DFT results

* bare a-InGaZnO$_4$, surface Zn atom (bonded to 4 O; 1.7 Å below the adsorbate-free surface's top heavy atom) beside reacted ZnEt2 (split into C2H5Zn (on O) and C2H5 (on In)), at a coverage of 0.86/nm²: r²SCAN+rVV10 (remark: one small patch, and a learned potential made the glass; other products may be lower) smallest bond length d(Zn–O) 1.87 angstrom, distance from Zn to its farthest bonded O neighbor 2.24 angstrom
* fluorinated wurtzite ZnO(10-10), with 11.9 F per nm², surface Zn atom (bonded to 2 O and 2 F; 1.2 Å below the surface's top heavy atom; one of 4 alike): r²SCAN+rVV10 (remark: the surface is metastable, as it has a lower form) smallest bond length d(Zn–O) 1.90 angstrom, distance from Zn to its farthest bonded O neighbor 2.09 angstrom, smallest bond length d(Zn–F) 1.94 angstrom, distance from Zn to its farthest bonded F neighbor 1.95 angstrom